Mg2CdZnO4 (R3m)
functional: MACE-MPA-0 (machine-learned potential)
volume: 11 Å³/atom

MgO (Fm-3m), +1.6% uniaxial strain along [110], other dimensions held
functional: GW (G0W0@r²SCAN)
theoretical smallest direct gap: 7.488 eV
observed: unstrained MgO (Fm-3m): band gap = 7.83 eV

YSc₂InN₄ (Cmmm)
functional: PBEsol
remark: doubtful
mean electronic relative permittivity: 10.34
long-wavelength refractive index (mean over directions): 3.216

Pt₂CuZn (I4/mmm)
functional: PBEsol
resistivity times mean free path, ρλ (mean over directions): 8.891 10⁻¹⁶ Ω m²
resistivity times mean free path, ρλ (in the basal plane): 9.140 10⁻¹⁶ Ω m²
resistivity times mean free path, ρλ (along c): 8.430 10⁻¹⁶ Ω m²
Poisson's ratio (Hill average): 0.355
longitudinal speed of sound in a polycrystal: 4.389 km/s
transverse speed of sound in a polycrystal: 2.080 km/s

PtCu₂Al₃ (Cmmm)
functional: MACE-MPA-0 (machine-learned potential)
formation energy: -0.5 eV/atom

NaRa2O6I (Fm-3m)
functional: PBEsol
static dielectric constant: 13

Al₂Ga₄PAs₅ (Pmm2)
functional: HSE06
density: 4.540 g/cm³
mean distance to the nearest neighbour: 2.431 Å
lattice constant a: 3.996 Å
lattice constant b: 11.99 Å
lattice constant c: 5.637 Å
mean distance from Al to its 4 nearest neighbours: 2.441 Å

CuAlSe₂ (P4₂/m), +2.25% biaxial strain parallel to (001), zero out-of-plane strain
functional: MACE-MPA-0 (machine-learned potential)
lowest optical phonon at the zone centre (negative if imaginary): 17.80 cm⁻¹

Y₂Rh₂Cu (Immm)
functional: PBEsol+SOC
density of states within about 0.2 eV of the Fermi level: 0.558 states/eV per atom

Li₂AlH₅ (P4/mmm)
functional: SevenNet-0 (machine-learned potential)
volume: 10 Å³/atom

Li3Ta2NbO9 (Cmmm)
functional: PBEsol
remark: without LO-TO splitting
highest zone-center phonon: 954 cm-1

AuZn₅ (P6̄2m)
functional: HSE06
volume: 15 Å³/atom